We ran RPBE//r²SCAN+rVV10 on the reaction Cl(surface) + HF(g) → F(surface) + HCl(g) on F-exchanged Si(100)-(2×1):Cl (one Cl per dimer atom) with 0.8 Cl per nm² converted to F (simulation cell with a 1.18 nm² cross-section parallel to the surface) (remark: r2SCAN+rVV10 missed its lab check on metals) and found that its mean reaction energy (from zero up to this coverage) is -0.28 eV.